Within HSE06, interstitial Si in rhombohedral Bi2Te3 [R-3m] is found to have a nearest-neighbour Si–Te distance, charge state +4 of 2.51 Å and a nearest-neighbour Si–Te distance, charge state +2 of 2.55 Å.